Calculated properties

Within PET-MAD-S 1.6 (machine-learned potential), Na2Li2SrP2 in R-3m is found to have a lowest optical-branch frequency at the BZ center (negative for an imaginary mode) of 104.8 cm-1, an average lattice thermal conductivity at 300 K of 2.469 W/(m K), a phonon thermal conductivity κph in the plane normal to c at 300 K of 2.741 W/(m K), a κL along the c axis at 300 K of 1.925 W/(m K) and an average κL at 300 K (isotopically pure) of 2.474 W/(m K). Ca₄Ta₂O₉ (calcium tantalum oxide) in P6₃/m was studied in r2SCAN, where its lowest optical-branch frequency at the BZ center (negative for an imaginary mode) equals -77.61 cm-1. Hf₃TaO (hafnium tantalum oxide) in Pm-3m (under uniaxial strain of +4.5% in the [110] direction, other dimensions fixed) was studied in r2SCAN, where its lowest optical-branch frequency at the BZ center (negative for an imaginary mode) equals 93.46 cm-1. Within r2SCAN, CdCuOS in P4/nmm (under biaxial strain of -1.5% in the (100) plane) is found to have a lowest optical-branch frequency at the BZ center (negative for an imaginary mode) of 21.21 cm-1. InGa2AlSb2As2 in Cm was studied in SevenNet-0 (machine-learned potential), where its lowest optical-branch frequency at the BZ center (negative for an imaginary mode) equals 53.39 cm-1. Within SevenNet-l3i5 (machine-learned potential), Li3LaBi2 in P-3m1 is found to have a lowest optical-branch frequency at the BZ center (negative for an imaginary mode) of 53.24 cm-1. BiInS₃ (bismuth indium sulfide) in P2₁/m (under biaxial strain of +0.8% in the (010) plane) was studied in r2SCAN, where its lowest optical-branch frequency at the BZ center (negative for an imaginary mode) equals 40.94 cm-1, its ε∞ (isotropic average) equals 8.525 and its directionally averaged long-wavelength refractive index equals 2.920. Within SevenNet-0 (machine-learned potential), the Mo-Pd-Ir compound Mo₂Pd₅Ir in Amm2 ([100]–[001] shear strain: +2.25%) is found to have a lowest optical-branch frequency at the BZ center (negative for an imaginary mode) of 62.84 cm-1. Within r2SCAN, SrCu₃O₄ (strontium copper oxide) in Cmmm (-1% strain applied along the [010] axis) is found to have a lowest optical-branch frequency at the BZ center (negative for an imaginary mode) of 121.8 cm-1. Within PET-OMAD-S (machine-learned potential), TaMoSi (tantalum molybdenum silicide) in Fmmm is found to have a lowest optical-branch frequency at the BZ center (negative for an imaginary mode) of 118.0 cm-1. Within r²SCAN+D3(BJ), Se₂Te in R-3m (+0.5% strain applied along the [1-100] axis) is found to have a lowest optical-branch frequency at the BZ center (negative for an imaginary mode) of 73.75 cm-1. Within PET-MAD-S 1.6 (machine-learned potential), I₂K₃N₄Na in Cm is found to have a lowest optical-branch frequency at the BZ center (negative for an imaginary mode) of 35.49 cm-1. Within PBEsol, Sn3Te2Se in R32 is found to have a lowest optical-branch frequency at the BZ center (negative for an imaginary mode) of -69.87 cm-1. Ga2AlNAs2 in P3m1 was studied in r2SCAN, where its lowest optical-branch frequency at the BZ center (negative for an imaginary mode) equals 63.69 cm-1. Ti₂Se (titanium selenide) in P6₃/mmc (under biaxial strain of -1.2% in the (0001) plane) was studied in PBEsol, where its lowest optical-branch frequency at the BZ center (negative for an imaginary mode) equals 97.09 cm-1. Within SevenNet-l3i5+D3(BJ) (machine-learned potential), Zn₂TiPbO₆ (zinc titanium lead oxide) in R3 is found to have a lowest optical-branch frequency at the BZ center (negative for an imaginary mode) of 97.32 cm-1.